Within PBE0-D3(BJ)//ωB97X-D3(BJ), the loss of H⁻ from AlHI$_2$ on gas-phase electron attachment to leave neutral AlI$_2$ (remark: not checked against measurements) is found to have a thermochemical onset at 0 K of 2.59 eV. the gas-phase dissociative electron attachment e⁻ + GeMe3(acac) → GeMe2(acac) + CH3⁻ (acac: acetylacetonato) was studied in PBE0-D3(BJ)//ωB97X-D3(BJ) (remark: not checked against measurements), where its thermochemical onset at 0 K equals 2.39 eV. the gas-phase dissociative ionization e⁻ + ZrMeCl → ZrCl⁺ + CH3 + 2 e⁻ was studied in PBE0-D3(BJ)//ωB97X-D3(BJ) (remark: not checked against measurements; a ground state's spin is unsure), where its thermochemical onset at 0 K equals 9.66 eV. the gas-phase dissociative electron attachment e⁻ + MoCpH(CO) → MoCpH⁻ + CO was studied in ωB97M-V//ωB97X-D3(BJ) (remark: not checked against measurements), where its thermochemical onset at 0 K equals 0.83 eV. the gas-phase dissociative ionization e⁻ + HfMeCl3 → HfMeCl2⁺ + Cl + 2 e⁻ was studied in PBE0-D3(BJ)//ωB97X-D3(BJ) (remark: not checked against measurements), where its thermochemical onset at 0 K equals 12.58 eV. the gas-phase dissociative electron attachment e⁻ + SiF2(NMe2) → SiF2⁻ + NMe2 was studied in PBE0-D3(BJ)//ωB97X-D3(BJ) (remark: not checked against measurements), where its thermochemical onset at 0 K equals 1.67 eV. the gas-phase ion-pair formation e⁻ + WF5(OtBu) → WF4(OtBu)⁺ (as loosely held pieces) + F⁻ + e⁻ was studied in PBE0-D3(BJ)//ωB97X-D3(BJ) (remark: not checked against measurements), where its thermochemical onset at 0 K equals 8.76 eV. the loss of H⁻ from GeH$_2$Cl on gas-phase electron attachment to leave neutral GeHCl was studied in r²SCAN-D4//ωB97X-D3(BJ) (remark: not checked against measurements), where its thermochemical onset at 0 K equals 1.36 eV. Within B2GP-PLYP-D3(BJ)//ωB97X-D3(BJ), dissociative electron ionisation of an isolated InHI$_2$ molecule giving neutral InI$_2$, H⁺ and 2 outgoing electrons (remark: not checked against measurements) is found to have a thermochemical onset at 0 K of 16.11 eV. Within CCSD(T)//ωB97X-D3(BJ), the gas-phase ion-pair formation e⁻ + AlCl(OMe) → Al(OMe)⁺ + Cl⁻ + e⁻ (remark: not checked against measurements) is found to have a thermochemical onset at 0 K of 8.15 eV. Within r²SCAN-D4//ωB97X-D3(BJ), the formation of the TaHCl$_3$⁺/Cl⁻ ion pair in electron collisions with free TaHCl$_4$ molecules (remark: not checked against measurements) is found to have a thermochemical onset at 0 K of 7.82 eV. Within ωB97M-V//ωB97X-D3(BJ), Cl atom elimination from CoH$_2$Cl upon gas-phase electron capture to leave the CoH$_2$⁻ anion (remark: not checked against measurements; unsure, as CCSD(T) disagrees; a ground state's spin is unsure; a species has a lower, rearranged form) is found to have a thermochemical onset at 0 K of 0.81 eV. the reaction WO(OH)2(g) + e⁻ → W(OH)2(g) + O⁻(g) was studied in CCSD(T)//ωB97X-D3(BJ) (remark: not checked against measurements; a ground state's spin is unsure), where its thermochemical onset at 0 K equals 6.23 eV. the gas-phase ion-pair formation e⁻ + Zr(OMe)4(OH2) → Zr(OMe)4⁻ + H2O⁺ + e⁻ was studied in ωB97M-V//ωB97X-D3(BJ) (remark: not checked against measurements), where its thermochemical onset at 0 K equals 13.41 eV. Within PBE0-D3(BJ)//ωB97X-D3(BJ), the gas-phase dissociative ionization e⁻ + Fe(acac)2 → Fe(acac)⁺ + acac + 2 e⁻ (acac: acetylacetonato) (remark: not checked against measurements) is found to have a thermochemical onset at 0 K of 10.97 eV. the gas-phase dissociative ionization e⁻ + MoO2(OiPr) → MoO2 + OiPr⁺ (rearranged) + 2 e⁻ was studied in r²SCAN-D4//ωB97X-D3(BJ) (remark: not checked against measurements), where its thermochemical onset at 0 K equals 10.18 eV. the gas-phase dissociative ionization e⁻ + SnOBr2 → SnBr2 + O⁺ + 2 e⁻ was studied in B2GP-PLYP-D3(BJ)//ωB97X-D3(BJ) (remark: not checked against measurements), where its thermochemical onset at 0 K equals 16.02 eV. Within ωB97M-V//ωB97X-D3(BJ), the gas-phase dissociative ionization e⁻ + MoCl2(OMe) → MoCl2⁺ + OCH3 + 2 e⁻ (remark: not checked against measurements) is found to have a thermochemical onset at 0 K of 12.48 eV. the gas-phase dissociative ionization e⁻ + GaBr3(NHMe2) → GaBr2(NHMe2)⁺ + Br + 2 e⁻ was studied in B2GP-PLYP-D3(BJ)//ωB97X-D3(BJ) (remark: not checked against measurements), where its thermochemical onset at 0 K equals 10.13 eV. Within PBE0-D3(BJ)//ωB97X-D3(BJ), the gas-phase electron-impact dissociative ionization In(O$_2$CH)$_3$ + e⁻ → O$_2$CH⁺ (rearranged) + In(O$_2$CH)$_2$ + 2e⁻ (remark: not checked against measurements) is found to have a thermochemical onset at 0 K of 11.57 eV. Within ωB97M-V//ωB97X-D3(BJ), the gas-phase dissociative electron attachment e⁻ + PH2(OH) → PH2 + OH⁻ (remark: not checked against measurements) is found to have a thermochemical onset at 0 K of 2.11 eV. the gas-phase ion-pair formation e⁻ + LaCl2(NMe2) → LaCl2⁺ + NMe2⁻ + e⁻ was studied in r²SCAN-D4//ωB97X-D3(BJ) (remark: not checked against measurements), where its thermochemical onset at 0 K equals 9.01 eV. the gas-phase dissociative electron attachment e⁻ + InHMeCl → InHMe⁻ + Cl was studied in B2GP-PLYP-D3(BJ)//ωB97X-D3(BJ) (remark: not checked against measurements), where its thermochemical onset at 0 K equals 2.99 eV. the gas-phase ion-pair formation e⁻ + GeH2(iBu) → GeH(iBu)⁺ + H⁻ + e⁻ was studied in CCSD(T)//ωB97X-D3(BJ) (remark: not checked against measurements), where its thermochemical onset at 0 K equals 9.65 eV.